## TaOF5²⁻ (aq), octahedral, singlet
B3LYP-D4/C-PCM with no outer waters results
shortest bond length from Ta to F: 1.973 Å
longest bond length from Ta to F: 2.081 Å
bond length from Ta to oxo: 1.796 Å

## TaOF2(OH)3²⁻ (aq), octahedral, singlet
B3LYP-D4/C-PCM with no outer waters results
shortest bond length from Ta to F: 2.021 Å
longest bond length from Ta to F: 2.108 Å
bond length from Ta to oxo: 1.802 Å
shortest bond length from Ta to hydroxide: 2.021 Å
longest bond length from Ta to hydroxide: 2.031 Å

## [TaF2(OH)3(H2O)] (solvent: water), distorted octahedral, singlet
B3LYP-D4/C-PCM with no outer waters results
shortest bond length from Ta to F: 1.953 Å
longest bond length from Ta to F: 1.964 Å
shortest bond length from Ta to hydroxide: 1.879 Å
longest bond length from Ta to hydroxide: 1.946 Å
bond length from Ta to water: 2.281 Å

## [TaF4(OH)2]- (solvent: water), octahedral, singlet
B3LYP-D4/C-PCM with no outer waters results
shortest bond length from Ta to F: 1.951 Å
longest bond length from Ta to F: 1.966 Å
bond length from Ta to hydroxide: 1.937 Å